DFT results

Q: What does r²SCAN give for the O-decorated Σ19 (116)/[1-10] STGB in BCC Mo (interstitial, 1.63 solute atoms per nm²)?
A: The shortest O–Mo interatomic distance is 2.01 Å, the Bader charge on the oxygen solute is -1.22 e and the extra boundary-normal displacement of the grains compared with the clean boundary (positive = expansion) is 0.14 Å.